[r2SCAN+rVV10] Fr2NiCl6 in Fm-3m, neutral Cl vacancy, 36-atom cell: cell spin magnetic moment = 1 μ_B, largest atomic spin magnetic moment = 0.841 μ_B